Computed values

CdSnP$_2$ chalcopyrite | r2SCAN+rVV10 | mean Bader effective charge Q$_B$ of Cd: 0.64 e | mean Bader effective charge Q$_B$ of Sn: 1.06 e | mean Bader effective charge Q$_B$ of P: -0.85 e